Calculated properties

## polar orthorhombic (Pca21) ZrO2 with Mo on 12.5% of the cation sites and compensating vacancies on 6.25% of the cation sites, stress-free, one quasi-random Zr26Mo4O64 cell, uniform polarization reversal with the polar and spacer layers swapping roles
r²SCAN+rVV10 results
remark: this method missed its lab check; real films switch at far lower fields
intrinsic coercive field from the maximum slope of the switching path, forward: 9.6 MV/cm
intrinsic Ec from the steepest slope of the path (backward): 7.0 MV/cm

## wurtzite AlN with Lu on 33.3% of the cation sites, stress-free, one quasi-random Al32Lu16N48 cell, uniform polarization reversal through the layered hexagonal structure
DFT-LDA results
remark: the same calculation in r2SCAN+rVV10 missed its lab check; real films switch at far lower fields
intrinsic coercive field from the maximum slope of the switching path, forward: 15.7 MV/cm
intrinsic Ec from the steepest slope of the path (backward): 15.7 MV/cm

## polar orthorhombic (Pca21) ZrO2 with Y on 6.25% of the cation sites and compensating vacancies on 1.56% of the O sites, (111) layer under equibiaxial strain of -2%, one Zr30Y2O63 special quasi-random cell, domain-wall-free polarization reversal through the tetragonal phase
DFT-LDA results
remark: the same calculation in r2SCAN+rVV10 missed its lab check; real films switch at far lower fields
intrinsic coercive field from the maximum slope of the switching path, forward: 10.5 MV/cm
intrinsic Ec from the steepest slope of the path (backward): 8.6 MV/cm

## wurtzite GaN doped with 8.33% La on the cation sites, (0001) film, +2% biaxial strain, Ga44La4N48 SQS cell, homogeneous polarization switching via the h-BN-like structure
r²SCAN results
remark: the same calculation in r2SCAN+rVV10 missed its lab check; real films switch at far lower fields
intrinsic coercive field from the maximum slope of the switching path, forward: 35.7 MV/cm
intrinsic Ec from the steepest slope of the path (backward): 35.6 MV/cm

## polar orthorhombic (Pca21) Hf0.5Zr0.5O2 with Ti on 25% of the cation sites, stress-free, one quasi-random Hf12Zr12Ti8O64 cell, uniform polarization reversal through the tetragonal structure
GGA-PBEsol results
remark: the same calculation in r2SCAN+rVV10 missed its lab check; the tetragonal structure is no minimum here, so the path may pass by others; real films switch at far lower fields
intrinsic coercive field from the maximum slope of the switching path, forward: 10.5 MV/cm
intrinsic Ec from the steepest slope of the path (backward): 6.2 MV/cm

## wurtzite GaN with Zn on 16.7% of the cation sites and Nb on 8.33% of the cation sites, stress-free, one quasi-random Ga36Zn8Nb4N48 cell, uniform polarization reversal through the layered hexagonal structure
GGA-PBEsol results
remark: the same calculation in r2SCAN+rVV10 missed its lab check; real films switch at far lower fields
intrinsic coercive field from the maximum slope of the switching path, forward: 31.2 MV/cm
intrinsic Ec from the steepest slope of the path (backward): 30.2 MV/cm

## wurtzite-type AlN with zinc substituted on 6.25% and molybdenum on 2.08% of the cation sites, stress-free, single Al44Zn3MoN48 special quasirandom structure, collective polarization reversal through the hexagonal-BN-like intermediate
GGA-PBEsol results
remark: the same calculation in r2SCAN+rVV10 missed its lab check; real films switch at far lower fields
intrinsic coercive field from the maximum slope of the switching path, forward: 24.0 MV/cm
intrinsic Ec from the steepest slope of the path (backward): 24.9 MV/cm

## ZnO (wurtzite, P6_3mc), +1% biaxially strained (0001) film, concerted polarization flip through the flat-layered hexagonal structure
DFT-LDA results
remark: the same calculation in r2SCAN+rVV10 missed its lab check; real films switch at far lower fields
intrinsic coercive field from the maximum slope of the switching path, forward: 25.5 MV/cm
intrinsic Ec from the steepest slope of the path (backward): 25.4 MV/cm

## Pca2₁ ZrO2 with 6.25% Ge on the cation sites, (001) film, 0% biaxial strain, Zr30Ge2O64 SQS cell, homogeneous polarization switching via Pbcm with O crossing the cation planes
r²SCAN+rVV10 results
remark: this method missed its lab check; real films switch at far lower fields
intrinsic coercive field from the maximum slope of the switching path, forward: 17.3 MV/cm
intrinsic Ec from the steepest slope of the path (backward): 17.3 MV/cm

## polar orthorhombic (Pca21) HfO2 with Ba on 3.12% of the cation sites and compensating vacancies on 1.56% of the O sites, (001) film at +1% biaxial strain, one quasi-random Hf31BaO63 cell, uniform polarization reversal with oxygen crossing the cation planes, through Pbcm
GGA-PBEsol results
remark: the same calculation in r2SCAN+rVV10 missed its lab check; real films switch at far lower fields
intrinsic coercive field from the maximum slope of the switching path, forward: 19.4 MV/cm
intrinsic Ec from the steepest slope of the path (backward): 18.0 MV/cm

## polar orthorhombic (Pca21) ZrO2 with Ce on 6.25% of the cation sites, (111) film at 0% biaxial strain, one quasi-random Zr30Ce2O64 cell, uniform polarization reversal with the polar and spacer layers swapping roles
r²SCAN+rVV10 results
remark: this method missed its lab check; real films switch at far lower fields
intrinsic coercive field from the maximum slope of the switching path, forward: 8.9 MV/cm
intrinsic Ec from the steepest slope of the path (backward): 8.9 MV/cm

## wurtzite GaN doped with 33.3% Yb on the cation sites, stress-free, single Ga32Yb16N48 special quasirandom structure, collective polarization reversal through the hexagonal-BN-like intermediate
r²SCAN+rVV10 results
remark: this method missed its lab check; real films switch at far lower fields
intrinsic coercive field from the maximum slope of the switching path, forward: 22.0 MV/cm
intrinsic Ec from the steepest slope of the path (backward): 22.1 MV/cm

## wurtzite GaN with Gd on 16.7% of the cation sites, (0001) film at 0% biaxial strain, one quasi-random Ga40Gd8N48 cell, uniform polarization reversal through the layered hexagonal structure
DFT-LDA results
remark: the same calculation in r2SCAN+rVV10 missed its lab check; real films switch at far lower fields
intrinsic coercive field from the maximum slope of the switching path, forward: 38.0 MV/cm
intrinsic Ec from the steepest slope of the path (backward): 37.8 MV/cm

## wurtzite-type GaN with calcium substituted on 8.33% and germanium on 8.33% of the cation sites, stress-free, single Ga40Ca4Ge4N48 special quasirandom structure, collective polarization reversal through the hexagonal-BN-like intermediate
r²SCAN results
remark: the same calculation in r2SCAN+rVV10 missed its lab check; real films switch at far lower fields
intrinsic coercive field from the maximum slope of the switching path, forward: 41.7 MV/cm
intrinsic Ec from the steepest slope of the path (backward): 41.6 MV/cm

## HfO2 in the polar orthorhombic Pca2_1 phase, (111) thin film, 0% biaxial misfit strain, collective polarization reversal with the roles of the polar and spacer layers interchanged
GGA-PBEsol results
remark: the same calculation in r2SCAN+rVV10 missed its lab check; another path to the same state is lower; real films switch at far lower fields
intrinsic coercive field from the maximum slope of the switching path, forward: 16.7 MV/cm
intrinsic Ec from the steepest slope of the path (backward): 16.5 MV/cm

## polar orthorhombic (Pca21) HfO2 with Ca on 3.12% of the cation sites and compensating vacancies on 1.56% of the O sites, (001) film at -2% biaxial strain, one quasi-random Hf31CaO63 cell, uniform polarization reversal with oxygen crossing the cation planes, through Pbcm
DFT-LDA results
remark: the same calculation in r2SCAN+rVV10 missed its lab check; real films switch at far lower fields
intrinsic coercive field from the maximum slope of the switching path, forward: 23.6 MV/cm
intrinsic Ec from the steepest slope of the path (backward): 22.4 MV/cm

## wurtzite AlN doped with 8.33% Lu on the cation sites, (0001) film, -3% biaxial strain, Al44Lu4N48 SQS cell, homogeneous polarization switching via the h-BN-like structure
GGA-PBEsol results
remark: the same calculation in r2SCAN+rVV10 missed its lab check; real films switch at far lower fields
intrinsic coercive field from the maximum slope of the switching path, forward: 47.5 MV/cm
intrinsic Ec from the steepest slope of the path (backward): 47.4 MV/cm

## charge-compensated La/Ga co-doped polar orthorhombic Hf0.5Zr0.5O2 (Pca2_1) with La on 6.25% and Ga on 6.25% of cation sites and vacancies on 3.12% of O sites, unstressed, a single quasi-random Hf14Zr14La2Ga2O62 supercell, uniform P reversal in which polar and spacer layers trade places
r²SCAN results
remark: the same calculation in r2SCAN+rVV10 missed its lab check; real films switch at far lower fields
intrinsic coercive field from the maximum slope of the switching path, forward: 8.5 MV/cm
intrinsic Ec from the steepest slope of the path (backward): 5.4 MV/cm

## wurtzite Al0.75Sc0.25N doped with 16.7% Ga on the cation sites, (0001) film, +3% biaxial strain, Al28Sc12Ga8N48 SQS cell, homogeneous polarization switching via the h-BN-like structure
DFT-LDA results
remark: the same calculation in r2SCAN+rVV10 missed its lab check; real films switch at far lower fields
intrinsic coercive field from the maximum slope of the switching path, forward: 14.2 MV/cm
intrinsic Ec from the steepest slope of the path (backward): 13.8 MV/cm

## polar o-ZrO2 co-doped on the cation sublattice with In (6.25%) and Nb (6.25%), zero stress, single Zr28In2Nb2O64 SQS, homogeneous polarization switching via Pbcm, O ions crossing the cation planes
DFT-LDA results
remark: the same calculation in r2SCAN+rVV10 missed its lab check; real films switch at far lower fields
intrinsic coercive field from the maximum slope of the switching path, forward: 14.2 MV/cm
intrinsic Ec from the steepest slope of the path (backward): 13.9 MV/cm

## Pca2₁ Hf0.5Zr0.5O2 with 6.25% Ti on the cation sites, (001) film, 0% biaxial strain, Hf15Zr15Ti2O64 SQS cell, homogeneous polarization switching via Pbcm with O crossing the cation planes
r²SCAN+rVV10 results
remark: this method missed its lab check; real films switch at far lower fields
intrinsic coercive field from the maximum slope of the switching path, forward: 14.7 MV/cm
intrinsic Ec from the steepest slope of the path (backward): 14.8 MV/cm

## polar orthorhombic (Pca21) ZrO2 with La on 3.12% of the cation sites, Gd on 3.12% of the cation sites and compensating vacancies on 1.56% of the O sites, stress-free, one quasi-random Zr30LaGdO63 cell, uniform polarization reversal through the tetragonal structure
r²SCAN+rVV10 results
remark: this method missed its lab check; real films switch at far lower fields
intrinsic coercive field from the maximum slope of the switching path, forward: 8.0 MV/cm
intrinsic Ec from the steepest slope of the path (backward): 4.9 MV/cm

## charge-compensated Y/Ce co-doped polar orthorhombic Hf0.5Zr0.5O2 (Pca2_1) with Y on 6.25% and Ce on 3.12% of cation sites and vacancies on 1.56% of O sites, zero stress, single Zr15Hf14Y2CeO63 SQS, homogeneous polarization switching via Pbcm, O ions crossing the cation planes
GGA-PBEsol results
remark: the same calculation in r2SCAN+rVV10 missed its lab check; real films switch at far lower fields
intrinsic coercive field from the maximum slope of the switching path, forward: 16.2 MV/cm
intrinsic Ec from the steepest slope of the path (backward): 19.5 MV/cm

## polar orthorhombic (Pca21) HfO2 with Al on 6.25% of the cation sites and Ta on 6.25% of the cation sites, stress-free, one quasi-random Hf28Al2Ta2O64 cell, uniform polarization reversal through the tetragonal structure
r²SCAN+rVV10 results
remark: this method missed its lab check; the tetragonal structure is distorted; real films switch at far lower fields
intrinsic coercive field from the maximum slope of the switching path, forward: 12.0 MV/cm
intrinsic Ec from the steepest slope of the path (backward): 14.6 MV/cm